Computed values

r2SCAN+rVV10 run on bare Cu(111), bis(cyclopentadienyl)cobalt adsorbed on a full inhibitor layer of acetylacetone (enol) (bound by Hacac → C5H7O2* + ½ H2; 2.7 per nm²), 1.48 nm² cell (remark: the inhibitors move aside, over an unknown barrier) finished: shortest adsorbate–surface C–Cu distance (C of the adsorbate, Cu of the surface) = 2.44 angstrom, z-position of the precursor Co relative to the top heavy atom of the undisturbed layer = 0.6 angstrom, sum of the Bader net atomic charges over the adsorbed molecule = 0.10 e